| compound | space group | theory | energy of formation [eV per atom] |
|---|---|---|---|
| O4 Sr1 V2 | Pmmn, orthorhombic | r²SCAN | -2.82 |
| ZrWC2 | P63/mmc | r²SCAN | -0.56 |
| dizirconium carbide | P-3m1, trigonal | r2SCAN+rVV10 | -0.71 |
| V2ReN3 | P-6m2 | r²SCAN | -0.71 |
| Na1 Pd3 | Pm-3m, cubic | r²SCAN | -0.01 |
| Be3 C1 Cr3 | Fd-3m, cubic | r²SCAN | -0.10 |
| hexagonal magnesium boronitride | - | r2SCAN+rVV10 | -1.06 |
| Cu1 S1 Se1 Y1 | P3m1, trigonal | r²SCAN | -1.52 |
| Y6Pt7Ag | R-3 | MS2 | -1.05 |
| CoGe2O6 | P42/mnm | r2SCAN+U | -1.55 |
| Hg7 Mg8 Rh1 S8 Se8 | R3m, rhombohedral | r2SCAN+rVV10 | -0.84 |
| O12 Sc4 Sn3 | P-1, triclinic | r²SCAN | -2.89 |
| Re5 Sc3 W1 | R-3m, rhombohedral | GGA-PBEsol | -0.27 |
| As4 Ba2 O2 Ta1 Ti3 | Cmmm, orthorhombic | r²SCAN | -1.69 |
| Hf5Ta2W2C9 | P-3m1 | r²SCAN | -0.80 |
| CdZnS2 | Pna21 | r²SCAN | -0.89 |
| Ba24 O32 Ru1 Th1 Zr2 | P4/mmm, tetragonal | r²SCAN | -2.85 |
| Ni8 Si13 Zn3 | F-43m, cubic | r²SCAN | -0.35 |
| Mg6Cd2InSe9 | P1 | HSEsol | -1.11 |
| TbY3Au2As4 | P63/mmc | r²SCAN | -1.36 |
| Al15 Ir1 O40 Ti8 | P1, triclinic | HSE | -3.04 |
| Li3Zr2Ir4Te12 | P2/m | r2SCAN+D4 | -0.69 |
| Al16 He1 | Im-3m, cubic | r²SCAN | 0.22 |
| Si40 V17 | C2, monoclinic | r²SCAN | -0.34 |